the reaction Rh(acac)(CO)2* + H* → Rh(CO)2* + Hacac* on Rh(100) (Hacac: acetylacetone (enol), acac: acetylacetonate) was studied in rev-vdW-DF2 (remark: this method puts whole depositions too far uphill), where its reaction energy (each species adsorbed separately) equals 0.12 eV.
Within HSE06-D3(BJ)//r²SCAN+rVV10 with a ωB97M-V cluster correction, the etch step (*N)2(*NH)SiF + HF(g) + H2O(g) → (*N)2SiF2···*NH2 + H2O(g) (HF adding across the Si-N back bond (to *NH), with H2O as the proton's relay; biaxially strained by -2%) on β-Si3N4(0001) with 6.0 NH2 and 6.0 NH per nm² (1.44 nm² cell) (remark: not checked against measurements; other bonds change too) is found to have a reaction energy (from the separated reactants to the separated products) of 0.32 eV, a reaction energy (from the separated reactants to the adsorbed products, before desorption) of -0.10 eV and a desorption energy of the gaseous product of 0.42 eV.